DFT results

Calculations on the band of the torsion of SH bonded to Ge (one mode per cell) at the reacting site before the step S-H* + HfCl4 → S-HfCl3* + HCl on germanium (100)-(2×1) surface with one SH group and one hydrogen atom per dimer and the groups lined up on one side of the row (1.3 nm² surface cell) with r2SCAN+rVV10 (remark: not checked against measurements) yield an out-of-plane IR intensity per cell of 1.0 km/mol.

Calculations on the band of the Hf-Cl stretch of Cl bonded to Hf (mixed with the skeletal bend at Ge bonded to four O; the lower in wavenumber of 2 such; one mode per cell) at the reacting site after the step Ge-O-H* + HfCl4 → Ge-O-HfCl3* + HCl (earlier: GeCl4 binds at O-H and loses Cl as HCl, then H2O replaces the grafted group's Cl with OH, releasing HCl (three times)) on α-cristobalite SiO2(101) with a single-silanol density of 4.9 nm⁻² (1.6 nm² surface cell) with rev-vdW-DF2 (remark: not checked against measurements; the product may have lower forms; less sure, as it couples to atoms that were held) yield an out-of-plane IR intensity per cell of 12 km/mol.

Calculations on the band of the rock of NH2 bonded to Si (mixed with the motion of the slab's own bonds; one mode per cell) at the reacting site before the step N-Hf(NH2)(NMe2)2* + NH3 → N-Hf(NH2)2(NMe2)* + HNMe2 (earlier: Hf(NMe2)4 binds at N-H and loses NMe2 as HNMe2, then NH3 replaces the grafted group's NMe2 with NH2, releasing HNMe2) on β-Si3N4(0001) with 6.0 NH2 and 6.0 NH per nm² (1.5 nm² cell) with r2SCAN+rVV10 (remark: not checked against measurements) yield an out-of-plane IR intensity per cell of 0.6 km/mol.

Calculations on the band of the antisymmetric Mo-F stretch of F bonded to Mo and Rh (the lower in wavenumber of 2 such; one mode per cell) at the reacting site after the step MoF6 → MoF5* + F* on bare Rh(111) (1.0 nm² cell) with PBEsol (remark: not checked against measurements; the product may have lower forms) yield an out-of-plane IR intensity per cell of 0.0 km/mol.